First-principles data

The initial uptake of Hf(NO3)4 with no inhibitor on pristine Mo(110) compared to a-SiO2 with a surface OH density of 4.1 per nm² (p_precursor = 10 Pa) was studied in transition-state theory on r²SCAN+rVV10 (no better than guessing on published processes) (remark: this method missed its lab check on sticking probabilities; first steps on ideal surfaces, not a film's selectivity; one patch of a glass that a learned potential made; the slab has a lower form; this approach missed its lab check on selectivity; uptake on Mo(110) may be too high), where its log10 of the uptake rate on Mo(110) over that on SiO2 (250 °C) equals 2.6 and its log10 of the uptake rate on Mo(110) over that on SiO2 (350 °C) equals 3.2.